At the HSE06 hybrid DFT level, monoclinic Pb2ZrSnO7 in C2 shows a mean distance from the Pb site to its 4 nearest neighbours of 2.121 Å.